Calculated properties

At the DFT-PBE level, tetragonal CrGe2O6 in P42/mnm shows a density of 5.56 g/cm³, an energy above competing phases of 39 meV/atom, a cohesive energy of 5.03 eV/atom and a states at Fermi level of 0.29 per eV per atom.
According to DFT (r2SCAN), D03 Fe3Be in Fm-3m has a density of 6.75 g/cm³, an energy above competing phases of 100 meV/atom, a cohesive energy of 4.44 eV/atom and a states at Fermi level of 0.63 per eV per atom.